{"formula": "otherwise H-passivated Si(001)-(2×1) surface", "case": "band of the antisymmetric Ge-H stretch of GeH3 bonded to Si (4 modes per cell) at the reacting site after the step Ge2H6(g) → GeH3* + GeH3* (at the two atoms of one dimer (bare Si and bare Si)), 2.4 nm² cell", "xc": "rev-vdW-DF2", "remark": "not checked against measurements; the product may have lower forms", "out-of-plane IR intensity per cell [km/mol]": 15}
{"formula": "alpha-cristobalite SiO2 (101) surface carrying 4.9 × 10¹⁴ single silanols/cm²", "case": "band of the Si-O stretch of OH bonded to Hf and Si (mixed with the motion of the slab's own bonds; one mode per cell) at the reacting site after the step O-HfCl3* + H2S → O-HfCl2(SH)* + HCl (earlier: HfCl4 binds at O-H and loses Cl as HCl), 1.6 nm² cell", "xc": "rev-vdW-DF2", "remark": "not checked against measurements; the product may have lower forms", "out-of-plane IR intensity per cell [km/mol]": 52}